Simulation summary

r²SCAN gives Ir7 La3 Rh2 [R-3m, #166] a partial DOS of La 5d states at E_F per eV and La atom of 0.30, a partial DOS of La 4f states at E_F per eV and La atom of 0.064, a partial DOS of Rh 4d states at E_F per eV and Rh atom of 1.00 and a partial DOS of Ir 5d states at E_F per eV and Ir atom of 0.92.
r²SCAN predicts that Pd12Cu6Al [R-3] has a partial DOS of Pd 4d states at E_F per eV and Pd atom of 0.79, a partial DOS of Cu 3d states at E_F per eV and Cu atom of 0.18 and a partial DOS of Al 3p states at E_F per eV and Al atom of 0.17.
r²SCAN predicts that Ru4Al3Si [R-3m] has a partial DOS of Ru 4d states at E_F per eV and Ru atom of 1.09, a partial DOS of Al 3p states at E_F per eV and Al atom of 0.13 and a partial DOS of Si 3p states at E_F per eV and Si atom of 0.12.
r2SCAN+rVV10 predicts that Sc5AsTe5 [C2/m] has a partial DOS of Sc 3d states at E_F per eV and Sc atom of 0.82, a partial DOS of As 4s states at E_F per eV and As atom of 0.003, a partial DOS of As 4p states at E_F per eV and As atom of 0.046, a partial DOS of Te 5s states at E_F per eV and Te atom of 0.002 and a partial DOS of Te 5p states at E_F per eV and Te atom of 0.063.
r²SCAN gives Ir1 La1 Ru1 Si2 [I-4m2, #119] a partial DOS of La 5d states at E_F per eV and La atom of 0.72, a partial DOS of La 4f states at E_F per eV and La atom of 0.077, a partial DOS of Ru 4d states at E_F per eV and Ru atom of 0.44, a partial DOS of Ir 5d states at E_F per eV and Ir atom of 0.26 and a partial DOS of Si 3p states at E_F per eV and Si atom of 0.22.
r²SCAN predicts that Nb6 Os1 Pt1 [Pm-3, #200] has a partial DOS of Nb 4d states at E_F per eV and Nb atom of 0.60, a partial DOS of Os 5d states at E_F per eV and Os atom of 0.20 and a partial DOS of Pt 5d states at E_F per eV and Pt atom of 0.43.
r²SCAN gives Ag1 La12 Ni6 [Im-3, #204] a partial DOS of La 5d states at E_F per eV and La atom of 1.02, a partial DOS of La 4f states at E_F per eV and La atom of 0.098, a partial DOS of Ni 3d states at E_F per eV and Ni atom of 0.26 and a partial DOS of Ag 4d states at E_F per eV and Ag atom of 0.051.
r²SCAN predicts that Sc4GeTe2Se [P2/m] has a partial DOS of Sc 3d states at E_F per eV and Sc atom of 0.77, a partial DOS of Ge 4s states at E_F per eV and Ge atom of 0.004, a partial DOS of Ge 4p states at E_F per eV and Ge atom of 0.070, a partial DOS of Te 5s states at E_F per eV and Te atom of 0.003, a partial DOS of Te 5p states at E_F per eV and Te atom of 0.072 and a partial DOS of Se 4p states at E_F per eV and Se atom of 0.039.